LaAuAs2 (space group Pnma) | r2SCAN | mean Bader basin volume (La) 21.4 Å³ | mean Bader basin volume (Au) 20.4 Å³ | mean Bader basin volume (As) 24.8 Å³
VOF₂ (space group P1) | r2SCAN+U | mean Bader basin volume (V) 7.0 Å³ | mean Bader basin volume (O) 14.8 Å³ | mean Bader basin volume (F) 13.8 Å³